PBE gives a neutral C-on-Si antisite (C_Si) in ordered Sn0.5Si0.5C in P-4m2 (32 atoms/cell) an average outward relaxation of the first-neighbor shell around the defect of -0.239 angstrom and a maximum host-atom displacement of 0.239 angstrom.